DFT results

At the PBE level, a neutral W vacancy (V$_{\mathrm{W}}$) (site 2 of 4) in W$_4$S$_3$Se$_5$ (P3m1) (pure-element reservoirs, 36-atom supercell) (remark: doubtful: it includes the strain energy of another functional's geometry) shows an E$_f$ of 4.77 eV. At the r²SCAN level, the Ni$_3$In$_2$Bi$_2$(0 0 1) surface (C2/m) (10.5 Å slab) shows a surface energy σ of 0.56 J m-2.